Calculated properties

| crystal | space group | case | experiment | functional | result |
|---|---|---|---|---|---|
| MnFeAs | P4/nmm | - | a = 3.735, c = 6.035 Å (Cu2Sb type) | DFT-PBEsol | a-axis length 3.657 Å; c 5.769 Å; ρ 7.995 g cm⁻³; average nearest-neighbor distance 2.366 Å; minimum distance from Fe to its nearest neighbors 2.338 Å; longest Fe bond length in the first coordination shell 2.631 Å |
| Eu₂Ir₃Zn₁₀ | P4/mbm | - | - | PBE+U | a-axis length 8.893 Å; c 6.804 Å |
| Zr₂SnPtSe₈ | - | 2D sheet, +1.6% uniaxial strain along a shortest lattice vector | - | DFT (LDA) | a-axis length 7.411 Å; lattice parameter b 12.82 Å; average nearest-neighbor distance 2.560 Å; geometric thickness (center to center of the outermost atoms) 3.205 Å; minimum distance from Pt to its nearest neighbors 2.502 Å; longest Pt bond length in the first coordination shell 2.544 Å |
| Cs2SeBr6 | Fm-3m | - | - | DFT-PBEsol | a-axis length 10.68 Å; ρ 4.498 g cm⁻³; average nearest-neighbor distance 2.844 Å; minimum distance from Br to its nearest neighbors 2.578 Å; longest Br bond length in the first coordination shell 2.578 Å |
| Ti₂Cr₂AlN₃ | P6₃mc | -3% biaxial strain in the (0001) plane | - | DFT-PBE | a-axis length 2.895 Å; c 22.96 Å; ρ 5.353 g cm⁻³; average nearest-neighbor distance 2.109 Å; minimum distance from Al to its nearest neighbors 2.731 Å; longest Al bond length in the first coordination shell 2.895 Å |
| SnSi₂Ge₃ | Cm | Imm2 order | - | DFT-PBE | a-axis length 7.107 Å; lattice parameter b 12.28 Å; c 4.093 Å; ρ 4.466 g cm⁻³; average nearest-neighbor distance 2.462 Å |
| Mg6ZnS7 | R-3m | -1.5% uniaxial strain along [0001] | - | DFT-PBE | a-axis length 3.696 Å; c 62.13 Å; ρ 2.953 g cm⁻³; average nearest-neighbor distance 2.593 Å; minimum distance from Mg to its nearest neighbors 2.600 Å; longest Mg bond length in the first coordination shell 2.608 Å |
| rock-salt potassium fluoride | - | - | a = 5.36 Å (rock salt, X-ray diffraction), density = 2.481 g/cm³ (NaCl type, 293 K) | DFT-PBEsol | a-axis length 5.310 Å; ρ 2.578 g cm⁻³; average nearest-neighbor distance 2.655 Å; minimum distance from K to its nearest neighbors 2.655 Å; longest K bond length in the first coordination shell 2.655 Å |
| Ga₂B₂N₃As | Pmm2 | - | - | rev-vdW-DF2 | a-axis length 3.083 Å; lattice parameter b 6.769 Å; c 5.407 Å; ρ 4.091 g cm⁻³; average nearest-neighbor distance 1.719 Å; minimum distance from N to its nearest neighbors 1.481 Å |
| MgY₂O₄ | I4/mmm | at 2 GPa | - | DFT-r2SCAN | a-axis length 3.745 Å; c 11.74 Å; ρ 5.368 g cm⁻³; average nearest-neighbor distance 2.023 Å; minimum distance from O to its nearest neighbors 1.873 Å; longest O bond length in the first coordination shell 2.151 Å |
| AlB2-type ScB2 | P6/mmm | - | a = 3.146, c = 3.518 Å (hexagonal), density = 3.67 g/cm³ (hexagonal, theoretical density) | DFT-PBE | a-axis length 3.144 Å; c 3.528 Å; ρ 3.660 g cm⁻³; average nearest-neighbor distance 2.054 Å; minimum distance from Sc to its nearest neighbors 2.531 Å; longest Sc bond length in the first coordination shell 2.531 Å |
| Ag₃CuIn₈ | C222 | -1.6% uniaxial strain along [100] | - | DFT-r2SCAN | a-axis length 5.495 Å; lattice parameter b 9.537 Å; c 9.903 Å; ρ 8.355 g cm⁻³; average nearest-neighbor distance 2.851 Å; minimum distance from Cu to its nearest neighbors 2.748 Å |
| TaRuIrCo | Pmmm | -1% biaxial strain in the (100) plane | - | DFT-r2SCAN | a-axis length 3.806 Å; lattice parameter b 3.765 Å; c 3.818 Å; ρ 16.18 g cm⁻³; average nearest-neighbor distance 2.677 Å; minimum distance from Ir to its nearest neighbors 2.677 Å |
| NaBiSeTe | R3m | - | - | DFT-PBE | a-axis length 4.366 Å; c 22.21 Å; ρ 5.959 g cm⁻³; average nearest-neighbor distance 3.053 Å |
| γ-indium monoselenide | - | at 3 GPa | InSe (rhombohedral, R3m) at ambient pressure: density = 5.59 g/cm³; InSe (γ-3R, R3m) at ambient pressure: a = 4, c = 24.946 Å (single crystal) | PBE+D3(BJ) | a-axis length 3.949 Å; c 23.97 Å; ρ 5.965 g cm⁻³; average nearest-neighbor distance 2.628 Å; minimum distance from In to its nearest neighbors 2.627 Å; longest In bond length in the first coordination shell 2.744 Å |
| ordered CdS₀.₂₅Se₀.₅Te₀.₂₅ | Pm | +2.25% biaxial strain in the (010) plane | - | DFT-PBEsol | a-axis length 7.214 Å; lattice parameter b 4.230 Å; c 7.662 Å; ρ 5.449 g cm⁻³; average nearest-neighbor distance 2.621 Å; minimum distance from Te to its nearest neighbors 2.784 Å |